DFT results

compound  space group  case  theory  remark  result  observed
Ga5MoSc2  I4mm, tetragonal  -  DFT (PBEsol)  without LO-TO splitting  top optical phonon 302 cm⁻¹  -
Ga4SeS3  C2/m, monoclinic  Pb at the Ga position (site 4 of 4), substitution level 1/24  r2SCAN+rVV10  -  substitution energy 2.12 eV  -
CdSrAsI  R-3m, rhombohedral  freestanding sheet, layer count 1  rVV10  -  hole mass (harmonic mean over directions) 0.214 m_e  -
B-type Y2O3(001)  -  14.0 Å thick film  HISS  doubtful: it includes the strain energy of another functional's geometry  surface energy 2.54 J/m²  Y2O3 (monoclinic, C2/m): mean surface energy 2.78 J/m² (surface enthalpy)
AgInSn2  P4/mmm  (110) surface, 11.7 Å film  optB88-vdW  -  density of states within about 0.2 eV of the Fermi level 0.482 states/eV per atom  -
AlGa5N3As3(10-10)  P31m, trigonal  10.7 Å thick film  HSE06 hybrid DFT  -  calculated smallest direct gap 0.625 eV  -
ZnRu2V(110)  Fm-3m, cubic  8.4 Å thick film  r2SCAN meta-GGA  -  work function 4.77 eV  -
NaLiTe  Pnma  -  r2SCAN meta-GGA  -  energy of formation -1.19 eV per atom  -